Simulation summary

formula & space group & system & theory & remark & result \\
\hline
amorphous In-Ga-Zn oxide (In:Ga:Zn = 3:2:1) & - & O atom (bonded to 2 In and 2 Ga; 3.37 Å from the defect) at an O vacancy holding one H (charge -1; as H on metal; the missing O was bonded to 2 In and 1 Zn; nearest metals In at 2.0 Å, Zn at 2.3 Å, In at 2.5 Å, Ga at 2.8 Å and Ga at 3.4 Å) & HSE06 on r2SCAN geometries & such values missed their lab check; a learned potential made the glass; it may ionize in a larger cell; metals trap two of the electrons, and in HSE06 such forms are almost never as stable as charge +1 & oxygen-17 quadrupolar coupling C_Q -3.13 MHz \\
an extra La atom in amorphous Al2SiO5 & - & mean over cells' lowest sites & HSE06 on r2SCAN geometries & not checked against measurements; a learned potential made the glass; charge or spin leaves the guest in some cells & (+1/0) CTL above the VBM 4.38 eV \\
monoclinic HfO$_{2}$ & - & Hf$_{\mathrm{i}}$ defect, charge +3, spin 1/2, about C1 symmetry & PBEsol on HSE06 geometries & - & summed spin population Σρ(Hf) 0.70 electrons; summed spin population Σρ(O) 0.30 electrons \\
ZrO$_{2}$:Sc (Pca2₁, 6.25% cation-site substitution, 1.56% of O sites vacant for charge balance) & - & stress-free, one quasi-random Zr30Sc2O63 cell, single domain, axis 1 the long one and 3 along the polarization as counted from fluorite & r2SCAN+rVV10 & not checked against measurements & stress-form piezoelectric constant (e33) -1.43 C/m²; stress-form piezoelectric constant (e31) -1.36 C/m²; stress-form piezoelectric constant (e32) -1.73 C/m²; stress-form piezoelectric constant (e15) -0.20 C/m²; stress-form piezoelectric constant (e24) 0.72 C/m² \\
AlN & - & C$_{\mathrm{i}}$ defect, net spin 0 μB at charge +2 and 1 μB at charge +1, in a metastable form at charge +2 & HISS & such values missed their lab check & lattice relaxation energy in charge state +2, starting from the relaxed structure of charge state +1 1.60 eV; lattice relaxation energy in charge state +1, starting from the relaxed structure of charge state +2 1.60 eV \\
one F atom replacing one O atom in a-InGaZnO$_{4}$ cooled at a rate of 270 K ps⁻¹ & - & at an O site originally bonded to Ga at 1.82 Å, In at 2.14 Å, In at 2.32 Å & HISS & a learned potential made the glass; not checked against measurements; one site in one model & O-vacancy filling reaction energy vs. ½F$_{2}$ (q$_{empty}$ = 0, q$_{filled}$ = +1, E$_{F}$ at CBM, favorable below zero) -4.01 eV; O-vacancy filling reaction energy vs. ½F$_{2}$ (q$_{empty}$ = +2, q$_{filled}$ = +1, E$_{F}$ at CBM, favorable below zero) -4.54 eV \\
isolated system of one neutral copper atom and one neutral palladium atom & - & lowest electronic state found, relative to the separate atoms & scalar-relativistic ωB97M-V & not checked against measurements & two-body interaction energy at 0.3 Å separation 8416.1 eV; two-body interaction energy at 0.35 Å separation 5652.9 eV; two-body interaction energy at 0.4 Å separation 3918.5 eV; two-body interaction energy at 0.45 Å separation 2816.9 eV; two-body interaction energy at 0.5 Å separation 2053.2 eV; two-body interaction energy at 0.6 Å separation 1068.2 eV \\
a-SiOCN containing 11 at.% H (Si$_{40}$O$_{40}$N$_{18}$C$_{10}$H$_{14}$ cell) & - & reaction Si-N + H2O → Si-OH + H-N of one molecule with one Si-N bond, at one 1.72 Å bond picked as typical, with the attacked Si bonded to 2 O and 2 N, and the leaving N to 3 Si at angles of 122° and 127° to the bond & r2SCAN on r2SCAN+rVV10 geometries & the same calculation in r2SCAN+rVV10 missed its lab check on reaction energies; the glass is a bond-switching model; the attacked bond doesn't fully break & reaction energy ΔE referenced to the isolated molecule and the bare glass, negative if favorable 1.24 eV \\
MoO$_{2}$Br$_{2}$ on the Si-terminated tetragonal MoSi$_{2}$(112) surface at an initial O coverage of 12.1 atoms/nm² & - & 1.24 nm² cell & r2SCAN+rVV10//rev-vdW-DF2 & the same calculation in rev-vdW-DF2 missed its lab check on clean surfaces; the surface itself rearranges; the layer rearranges into a higher form than its reference, and a lower one may exist; it may split as it lands; an adsorbed state may be short-lived; the layer has a lower arrangement that the search missed; may include a further rebuilding of the surface; it binds differently on the clean surface & change in adsorption energy relative to the clean surface (positive = weaker binding) 1.11 eV \\
gas-phase reaction SiHMe(OEt)2 + HF → SiHMeF(OEt) + EtOH & - & - & transition-state theory on PBE0-D3(BJ) & not checked against measurements; the barrier from the reactants' complex may be much higher & log10 of the pseudo-first-order rate coefficient (s⁻¹) at 200 °C under 100 Pa of the co-reactant -2.9; log10 of the pseudo-first-order rate coefficient (s⁻¹) at 300 °C under 100 Pa of the co-reactant -2.0; log10 of the pseudo-first-order rate coefficient (s⁻¹) at 400 °C under 100 Pa of the co-reactant -1.4 \\
bare (111)-oriented gold surface & - & ordered monolayer of the thiol C6HF5S (R-SH → RS* + ½ H2, R = pentafluorophenyl), 2.75 molecules per nm², 1 per cell & rev-vdW-DF2 & this kind of calculation missed its lab check; without the metal adatoms that real thiolates bind; without the herringbone reconstruction & z$_{max}$(molecules) − z$_{max}$(uncoated surface), excluding H atoms 5.9 Å \\
PF$_{3}$-covered Al-terminated NiAl(100) & - & 1.0 nm² cell & optB88-vdW//rev-vdW-DF2 & not checked against measurements & coverage-averaged adsorption energy at 1.0/nm², per adsorbate, negative when stable -2.42 eV; coverage-averaged adsorption energy at 2.0/nm², per adsorbate, negative when stable -2.36 eV; coverage-averaged adsorption energy at 3.0/nm², per adsorbate, negative when stable -2.30 eV \\
H-terminated Si(110) (one H per surface Si atom) & - & etch step (*Si)(*SiH)2SiH + HCl(g) → (*Si)(*SiH)2SiCl + H2(g) (HCl replacing H), 1.25 nm² cell & HSE06-D3(BJ)//r2SCAN+rVV10 & r2SCAN+rVV10 missed its lab check on barriers; includes a rearrangement after desorption & overall energy barrier (largest increase from any state to a subsequent one, including desorption) 1.43 eV \\
Hf(NH)Cl3 adsorbed on Hf/N-terminated HfN(100) & - & - & RPBE//rev-vdW-DF2 & the same calculation in rev-vdW-DF2 missed its lab check & formation energy taking Hf(s), HCl(g), NH$_{3}$(g) and H$_{2}$(g) as the reference states -7.33 eV \\
bare Co(0001) & - & C atom (in C3H7ClSi; bonded to 2 H, C and Si) of reacted Si(nPr)Cl3 (split into C3H7ClSi (on Co) and 2 × Cl (on Co)), coverage 1.19 per nm² & r2SCAN+rVV10 & other products may be lower & bond length d(C-H) 1.10 Å; internuclear distance of the carbon-carbon bond 1.53 Å; bond length d(C-Si) 1.87 Å; perpendicular height above the outermost heavy atom of the adsorbate-free substrate 3.4 Å \\
ordered In$_{0.75}$Al$_{0.25}$As & P$\bar{4}$3m & Si$_{\mathrm{Al}}$ defect, an ordered alloy, with the pure elements as reservoirs & rev-vdW-DF2 with HSE06 band edges & not checked against measurements & midgap formation energy 0.98 eV; lowest-formation-energy charge state at midgap 1 e \\
N on O's site in amorphous In-Ga oxide (In:Ga = 2:1) & - & at an O site originally bonded to Ga at 1.90 Å, In at 2.03 Å, In at 2.18 Å & HSE06 & a learned potential made the glass; not checked against measurements, and a related check on crystals missed; a single hole may be bound too weakly; one site in one model & (+1/0) CTL below the CBM 0.14 eV; (0/-1) CTL below the CBM 0.04 eV; (+1/0) CTL above the VBM 2.25 eV; (0/-1) CTL above the VBM 2.35 eV \\
bare Ru(0001) & - & (cyclopentadienyl)tris(dimethylamido)hafnium adsorbed on a full inhibitor layer of hexafluoroacetylacetone (enol) (bound by Hhfac → C5HO2F6* + ½ H2; 2.5 per nm²), 1.57 nm² cell & optB88-vdW//r2SCAN+rVV10 & not checked against measurements & molecular ΔE$_{ads}$ (negative for binding) -1.05 eV \\
surface reaction Al(C$_{2}$H$_{5}$)$_{3}$(ads) → Al(C$_{2}$H$_{5}$)$_{2}$(ads) + C$_{2}$H$_{5}$(ads) on Al/Sc-terminated Al$_{3}$Sc(111) with preadsorbed Sc at a coverage of 10.3 nm⁻² & - & 1.16 nm² cell & optB88-vdW//rev-vdW-DF2 & the same calculation in rev-vdW-DF2 missed its lab check on clean surfaces' barriers; the saddle has no imaginary mode on a rigid slab; the surface itself rearranges; the program warned about an electronic state & apparent activation barrier, referenced to the gas-phase reactant -2.31 eV; transition-state destabilization relative to the clean surface, both energies referenced to the gas (positive = less stable) -1.03 eV \\
reaction HF + SiH$_{2}$(OH)(SiH$_{2}$OH) → SiH$_{2}$F(OH) + SiH$_{3}$(OH) in aqueous solution & - & undissociated molecules at 1 mol/L in pure water, no explicit solvent & ωB97M-V/SMD//B3LYP-D4 & checked against only a few measurements; the continuum hydrates HF too weakly & Gibbs free energy change for the reaction at 25 °C -162.4 kJ/mol; E$_{el}$(products) − E$_{el}$(reactants) -156.7 kJ/mol \\
Co$_{3}$Si & P6$_{3}$/mmc & - & rev-vdW-DF2 & - & phonon cutoff frequency ν$_{max}$, excluding LO–TO splitting 371 cm-1; phonon zero-point energy 0.044 eV per atom; molar vibrational entropy at 298 K (per mole of formula units) 98.3 J/(mol K) \\
a-GaZnO (Ga:Zn = 1:1) & - & Zn atom (bonded to 4 O; 3.77 Å from the defect) at interstitial H (charge -1; as a hydroxyl; nearest metals Ga at 2.2 Å, Ga at 2.4 Å, Zn at 2.4 Å, Zn at 2.6 Å and Zn at 2.7 Å) & HSE06 on r2SCAN geometries & such values missed their lab check; a learned potential made the glass; metals trap two of the electrons, and in HSE06 such forms are almost never as stable as charge +1; includes a lasting rearrangement of the glass & ⁶⁷Zn C_Q 17.8 MHz \\
amorphous oxide with a metal composition of In:Ga:Zn = 1:3:2 & - & O atom (of a hydroxyl; neighbours Ga at 1.83 Å (which has 4 O), Zn at 2.19 Å (3 O); H at 0.979 Å; 0.98 Å from the defect) at interstitial H (charge -1; as a hydroxyl; nearest metals Ga at 2.3 Å, Zn at 2.5 Å, Ga at 2.8 Å, Zn at 2.8 Å and Ga at 2.9 Å) & r2SCAN & not checked against measurements; a learned potential made the glass; metals trap two of the electrons, and in HSE06 such forms are almost never as stable as charge +1; without the cell's charged background, about 0.2 eV higher per unit of positive charge; with the core hole its sign may differ & initial-state ΔBE(O 1s) vs. the O mean in the defect-free film 0.66 eV; initial-state chemical shift of the O 1s XPS binding energy from the same atom's defect-free value 0.40 eV \\
reaction Ru(tmm)(CO)2* → Ru(CO)2* + tmm* on Ru/Si-terminated CsCl-type RuSi(110) & - & tmm: trimethylenemethane & optB88-vdW//rev-vdW-DF2 & this method puts whole depositions too far uphill & reaction energy with each species adsorbed separately 0.11 eV \\
gas-phase reaction BMe2(OiPr) → BMe2(OH) + propene & - & - & r2SCAN-D4//PBE0-D3(BJ) & not checked against measurements & single-step barrier height in enthalpy at 298 K 230.2 kJ/mol \\
the reaction Rh(CH2CHCH2)(CH2CHCH)* → Rh(CH2CHCH2)* + CH2CHCH* on Rh(211) & - & - & rev-vdW-DF2 & this method puts whole depositions too far uphill & reaction energy with each species adsorbed separately -0.04 eV \\
gas-phase dissociation SiH(OEt)⁻ → Si(OEt)⁻ + H & - & - & ωB97M-V//ωB97X-D3(BJ) & not checked against measurements & dissociation energy (T = 0 K) 3.14 eV \\
a shorted capacitor of tetragonal (P4mm) PbTiO3 (001) between Ir(001) electrodes & - & 17 cation planes thick, ending in TiO2, fcc Ir strained to fit the film, abrupt single-domain model & RPBE on r2SCAN+rVV10 geometries & the same calculation in r2SCAN+rVV10 missed its lab check; carriers spilled into the film in r2SCAN+rVV10, so barriers and fields reflect a pinned band edge, not the interface; includes any change in the interface's bonding & Φ$_{n}$(P away from electrode) − Φ$_{n}$(P toward electrode) 0.75 eV \\
gas-phase reaction La(tBu)Cl2 → LaCl2 + tBu & - & - & a collision-limit estimate on ωB97M(2)//PBE0-D3(BJ) & not checked against measurements & log10(k∞,max/s⁻¹) at 200 °C -8.3; log10(k∞,max/s⁻¹) at 300 °C -3.5; log10(k∞,max/s⁻¹) at 400 °C -0.1 \\
gas-phase dissociative ionization e⁻ + AlMe(SiH3) → AlMe⁺ + SiH3 + 2 e⁻ & - & - & r2SCAN-D4//ωB97X-D3(BJ) & not checked against measurements & thermochemical threshold at 0 K 9.18 eV \\
CNH* dissociation into NH* and C* on Mo(111) & - & - & optB88-vdW//rev-vdW-DF2 & the same calculation in rev-vdW-DF2 missed its lab check & transition-state energy relative to the adsorbed reactant 0.57 eV \\
perovskite GdScO3 & - & (001) film at +3% biaxial strain, space group Cc, pseudocubic axes a ≤ b & LDA & the same calculation in PBEsol on the r2SCAN+rVV10 structure missed its lab check & optical dielectric constant ε$_{opt}$ (E ∥ a) 4.73; ε$_{∞}$ along b 4.73; optical permittivity ε$_{∞}$ along c 4.71 \\